Simulation summary

CrAuF₆ [R-3], Cd(Cr) center, on 1 of 4 sublattice sites by TM => net spin magnetisation per cell 6 μB, largest atomic spin magnetic moment 2.021 μB